DFT results

clean Pt(111) surface, surface Pt atom (bonded to 9 Pt, and to N of the adsorbate; 0.2 Å above the adsorbate-free surface's top heavy atom; one of 2 alike) beside intact adsorbed SiMe2(NMe2)2, coverage 0.94 per nm² by r2SCAN on r2SCAN+rVV10 geometries -> Bader charge of Pt (ground state) 0.08 e, Bader charge of Pt (with the core hole, counting its charge) 0.11 e
Pt on Zr's site in amorphous ZrB2, mean over sites by r2SCAN meta-GGA (remark: a learned potential made the glass) -> Bader charge of Pt -0.78 e, Bader volume of Pt 19.9 Å³, magnetic moment of Pt 0 μB, distance from Pt to its nearest atom 2.20 Å
substitutional platinum on an tantalum site in a-Ta50N32O18, mean over sites by r2SCAN meta-GGA (remark: a learned potential made the glass) -> Bader charge of Pt -0.87 e, Bader volume of Pt 19.3 Å³, magnetic moment of Pt 0 μB, distance from Pt to its nearest atom 2.21 Å
tantalum monocarbide (TaC) (space group Fm-3m), one added atom of platinum, having taken the site of one C, which it pushed off by r2SCAN meta-GGA -> Bader charge of Pt -1.19 e, magnetic moment of Pt 0 μB, relaxation volume 24.6 Å³, shortest Pt-C distance 2.03 Å, shortest Pt-Ta distance 2.49 Å
molybdenum mononitride (MoN) (space group Pnma), Pt(N) defect by r2SCAN meta-GGA -> Bader charge of Pt -0.98 e, magnetic moment of Pt 0 μB, relaxation volume 15.3 Å³, shortest Pt-Mo distance 2.41 Å, shortest Pt-N distance 2.87 Å
Pt on Ti's site in amorphous Ru50Ti50, mean over sites by r2SCAN meta-GGA (remark: a learned potential made the glass) -> Bader charge of Pt -1.20 e, Bader volume of Pt 20.0 Å³, magnetic moment of Pt 0 μB, distance from Pt to its nearest atom 2.48 Å
Pt on Ta's site in amorphous TaC, mean over sites by r2SCAN meta-GGA (remark: a learned potential made the glass) -> Bader charge of Pt -0.38 e, Bader volume of Pt 19.0 Å³, magnetic moment of Pt 0 μB, distance from Pt to its nearest atom 2.10 Å